Calculated properties

[HSE06] In3CdSr2 (space group Cm, #8): electronic density of states near the Fermi level (within about 0.2 eV) = 0.306 states/eV per atom